Computed values

With r2SCAN+U, we obtain for Co3O8Te [R-3m] a sizes of spin moments (with spin-orbit coupling, Co) of 0.18 μB and a net spin moment (with spin-orbit coupling) of 1.00 μB per formula unit.

With r²SCAN, we obtain for Am2ClF6 [C2/m] a sizes of spin moments (with spin-orbit coupling, Am) of 4.87 μB and a net spin moment (with spin-orbit coupling) of 10.67 μB per formula unit.

With r²SCAN, we obtain for BGd3O9W [P63] a sizes of spin moments (with spin-orbit coupling, Gd) of 6.83 μB and a net spin moment (with spin-orbit coupling) of 6.97 μB per formula unit.

With r2SCAN+U+rVV10, we obtain for Br6CrRb2Tl [P21/c] a sizes of spin moments (with spin-orbit coupling, Cr) of 2.95 μB.

Calculations on Co5Ir [Cmmm] with r²SCAN yield a sizes of spin moments (with spin-orbit coupling, Co) of 2.03 μB, a sizes of spin moments (with spin-orbit coupling, Ir) of 0.79 μB and a net spin moment (with spin-orbit coupling) of 10.44 μB per formula unit.

Calculations on Na2CuHgCl6 [P1] with r2SCAN+U+rVV10 yield a sizes of spin moments (with spin-orbit coupling, Cu) of 0.58 μB.

With r²SCAN, we obtain for Fe3IrNi4 [C2/m] a sizes of spin moments (with spin-orbit coupling, Fe) of 3.04 μB, a sizes of spin moments (with spin-orbit coupling, Ni) of 0.78 μB, a sizes of spin moments (with spin-orbit coupling, Ir) of 0.68 μB and a net spin moment (with spin-orbit coupling) of 12.36 μB per formula unit.

Calculations on CoScSn2 [Cmcm] with r²SCAN yield a sizes of spin moments (with spin-orbit coupling, Co) of 0.41 μB and a net spin moment (with spin-orbit coupling) of 0.32 μB per formula unit.

With r²SCAN, we obtain for Ni2PtZn [I-4m2] a sizes of spin moments (with spin-orbit coupling, Pt) of 0.19 μB and a net spin moment (with spin-orbit coupling) of 1.49 μB per formula unit.

With r2SCAN+rVV10, we obtain for Fr3MoS4 [Pmmn] a sizes of spin moments (with spin-orbit coupling, Mo) of 0.57 μB and a net spin moment (with spin-orbit coupling) of 1.00 μB per formula unit.

Calculations on FePd9Sn2 [P4/mmm] with r²SCAN yield a sizes of spin moments (with spin-orbit coupling, Fe) of 3.63 μB and a net spin moment (with spin-orbit coupling) of 4.72 μB per formula unit.

With r²SCAN, we obtain for AgAu2Pd4Pt [P4/mmm] a sizes of spin moments (with spin-orbit coupling, Pt) of 0.00 μB.